DFT results

Formula; Space group; System; Theory; Remark; Density of states N(E) averaged over approximately EF ± 0.2 eV [states/eV per atom]
BaCa2Sn; Cmcm, No. 63; (001)-oriented surface, d_slab = 4.5 Å; DFT-HSE06; -; 0.700
Eu2PBr; R-3m, No. 166; (10-10)-oriented surface, d_slab = 3.6 Å; DFT-PBEsol; doubtful; 2.383